DFT results

| Formula | Symmetry | System | Theory | Remark | Result |
|---|---|---|---|---|---|
| surface reaction HCHO* → HCO* + H* over θ-CuAl2(101) (Al/Cu termination) | - | - | RPBE//rev-vdW-DF2 | - | forward activation barrier from the adsorbed reactant 1.03 eV; transition-state energy relative to the gas-phase reactant 0.11 eV |
| amorphous GeSe2 | - | one N2 molecule, at one cell's bottleneck, centred 2.51 Å from the nearest atom of the undisturbed glass, closest contact N to Se 2.97 Å | r2SCAN+rVV10 | not checked against measurements; a learned potential made the glass | percolation barrier for permeation through the glass, measured from the free gas 0.63 eV; diffusion barrier (highest point on the lowest-barrier path through the glass, relative to the lowest-energy site) 0.86 eV; ZPE correction to the permeation barrier 0.03 eV |
| the reaction Ru(PhEt)* → Ru* + PhEt* on Ru(10-15) | - | PhEt: ethylbenzene | harmonic transition-state theory on optB88-vdW//rev-vdW-DF2 | the same calculation in rev-vdW-DF2 missed its lab check on barriers; an adsorbate's ring lies on the surface, and has nearly left its metal; the barrier may be too low, as DFT didn't follow the whole path | log10(k1/s⁻¹), forward step, T = 200 °C 3.4; log10(k1/s⁻¹), forward step, T = 300 °C 5.0; log10(k1/s⁻¹), forward step, T = 400 °C 6.2 |
| monoclinic ZrO2 | P21/c | Pt on Zr's site, net spin 1 μB at charge -1 and 0 μB at charge -2, in a metastable form at charge -2 | r2SCAN + one-dimensional multiphonon theory with HSE06 coupling | one charge is never the lowest (negative U); depends on where the coupling is taken; such values missed their lab check badly, and real capture can be far faster | σn (direct multiphonon, 300 K, q = -1) 3.5e-17 cm² |
| hydroxylated α-cristobalite SiO2(101) (single silanols, 4.9 OH/nm²) | - | reaction O-TaCl4* + H2 → O-TaHCl3* + HCl (co-reactant's ligand exchange; following O-H* + TaCl5 → O-TaCl4* + HCl; the grafted Ta is bonded to one O and one OH of the surface), calculated in a cell of 1.63 square nanometers | RPBE//r2SCAN+rVV10 | not checked against measurements | initial-state adsorption energy ΔE_ads (negative if energetically favourable) -0.04 eV; E_rxn (non-interacting reactants to non-interacting products) 0.72 eV; ΔE from infinitely separated reactants to infinitely separated products for the best of the sites tested 0.83 eV; net energy change for adsorption plus surface reaction, starting from separated reactants and excluding product desorption 0.85 eV; energy cost of releasing the product molecule from the surface into the gas phase -0.12 eV |
| Si(100)-(2×1) with the dangling bond of every dimer atom saturated by one F | - | Hf atom (in C9H17HfN2; bonded to 2 N and 5 C, and to F of the surface) of reacted HfCp(NMe2)3 (split into C9H17FHfN2 (with F from the slab, with no bond to the surface) and C2H6N (on Si)), θ = 0.85 nm⁻² | r2SCAN ΔSCF on r2SCAN+rVV10 geometries | its lab check passed, but had no case like this; its calibration, in a metal, may not carry over; other products may be lower; less sure for a transition metal in a compound | Hf 4f7/2 binding energy (referenced to the vacuum level of the adsorbate-free surface, calibrated to one measured line) 21.50 eV |
| gas-phase dissociation Fe(C6H6)(C4H6)⁺ → Fe(C6H6)⁺ + 1,3-C4H6 | - | ligand: butadiene | ωB97M-V//ωB97X-D3(BJ) | not checked against measurements; the double hybrid and the other functionals disagree; a structure keeps a stray imaginary mode | dissociation energy at 0 K 1.86 eV |
| 4H-SiC | - | V_C–F_C center, hexagonal and quasi-cubic C sites, net spin 0 μB at charge +1 and 1 μB at charge 0, metastable configuration at charge 0 | HISS | it has rearranged away from the named sites; such values missed their lab check | emission linewidth at 0 K for electron capture by the +1 charge state 0.39 eV; PL band width W(0 K) for hole capture by the 0 state 0.42 eV |
| fluorinated β-Ga2O3(010), with 11.6 F per nm² | - | ligand transfer F* + Al(CH3)3 → CH3* + AlF(CH3)2, which hands CH3 to a top Ga atom (originally bonded to 3 F and 2 O), 1.37 nm² cell | RPBE//r2SCAN+rVV10 | r2SCAN+rVV10 missed its lab check on barriers; a bond has opened before the start, over an unknown barrier; a more strongly bound state lies off this path; the saddle may be that of another motion; the surface is metastable, as it has a lower form | overall energy barrier, desorption included (largest energy rise from any state to any later state) 0.27 eV |
| RuSi | Pm-3m | La on Si's site | r²SCAN | not checked against measurements | heat of solution of lanthanum (references: bulk La and bulk Si) 3.28 eV |
| tetragonal SrTiO3 | I4/mcm | Ru on Ti's site, net spin 2 μB at charge 0 and 1 μB at charge -1 | r²SCAN | depends on the cell's size; may include a distortion of the host itself; this method missed its lab check | E(0/-) - E_VBM 1.71 eV; E_CBM - E(0/-) 0.59 eV |
| interfacial Ar in the Cu(111)/N-TiN(111) coincidence interface (N-terminated TiN) | - | 0.66 nm² of interface per solute atom, surface cell ratio 4:3, relative rotation 30°, residual TiN strain -2.4% / -2.4% | GGA-PBEsol | not checked against measurements; an idealized interface, with no sites tried inside the TiN | minimum segregation energy over all sites, relative to a substitutional site in bulk Cu (negative if bound) -0.62 eV |